crystal  symmetry  system  functional  remark  emission bandwidth at 0 K for electron capture by a center of charge -1 [eV]
monoclinic hafnium(IV) oxide  P2₁/c  v_Hf-W_Hf, spin state with total moment 1 μB for defect charge -1 and 0 μB for defect charge -2  HISS  one charge is never the lowest (negative U); such values missed their lab check  0.60